Task: estimate the PBEsol result for Ti6Ga2C (space group Fm-3m).
Answer: lowest optical phonon at the zone centre (negative if imaginary) 109.7 cm⁻¹

Q: What does PBEsol give for Ba₂Cu₂O₃ (space group C2/m)?
A: The lowest optical phonon at the zone centre (negative if imaginary) is 51.64 cm⁻¹.

Task: estimate the PET-MAD-S 1.6 (machine-learned potential) result for HfTa2Nb2 (space group R-3m).
Answer: lowest optical phonon at the zone centre (negative if imaginary) 91.48 cm⁻¹

Q: What does PBEsol give for Al₃Ga₂Zn₂ (space group C2/m)?
A: The lowest optical phonon at the zone centre (negative if imaginary) is 48.52 cm⁻¹.

Task: estimate the PET-MAD-S 1.6 (machine-learned potential) result for LaYZn2In2 (space group P-3m1).
Answer: lowest optical phonon at the zone centre (negative if imaginary) 11.83 cm⁻¹

Q: What does PBEsol give for CrRh2 (space group Cmcm)?
A: The lowest optical phonon at the zone centre (negative if imaginary) is 116.9 cm⁻¹.

Task: estimate the MACE-MPA-0 (machine-learned potential) result for Ge₂HfNi (space group P4/nmm).
Answer: lowest optical phonon at the zone centre (negative if imaginary) 79.45 cm⁻¹

Task: estimate the PET-OMat-S (machine-learned potential) result for As₄BiLa₅ (space group I4/mmm).
Answer: lowest optical phonon at the zone centre (negative if imaginary) 34.65 cm⁻¹

Q: What does PET-OMAD-S (machine-learned potential) give for BiPt₂Y₂ (space group P4/mbm)?
A: The lowest optical phonon at the zone centre (negative if imaginary) is 57.24 cm⁻¹.

Task: estimate the Stillinger-Weber (force field) result for ordered Cd₀.₂Hg₀.₈Te (space group I4̄m2).
Answer: lowest optical phonon at the zone centre (negative if imaginary) 30.51 cm⁻¹

Task: estimate the rVV10 result for InSiTe₃ (space group C2/m).
Answer: lowest optical phonon at the zone centre (negative if imaginary) 31.24 cm⁻¹

Q: What does PET-MAD-S 1.6 (machine-learned potential) give for AlMoTaTi (space group P4mm)?
A: The lowest optical phonon at the zone centre (negative if imaginary) is 126.7 cm⁻¹.